Simulation summary

(0 1 0) Hf2MoPtSi2 surface (Pmc21), 15.4 Å film | PBEsol | work function 4.3 eV
(0 1 0) Sc6SnZn5 surface (Cmmm), 7.1 Å film | HSEsol | work function 4.0 eV
STa2, Cl_{S} in a sheet, 1 in 8 | r²SCAN+SOC (remark: doubtful) | work function 4.6 eV
(1 1 0) AgNiTi surface (I4mm), 11.2 Å film | HSE06 | work function 4.4 eV
(1 1 0) C2HfNTi2 surface (I4mm), 4.4 Å film | HSE06 (remark: doubtful) | work function 2.9 eV
(0 0 1) BHf surface (Cmcm), 8.0 Å film | PBEsol | work function 3.4 eV
(1 1 0) CoNi3 surface (P4/mmm), 6.9 Å film | r2SCAN | work function 4.8 eV
(1 0 0) GeIr surface (Pnma), 11.1 Å film | PBEsol | work function 4.9 eV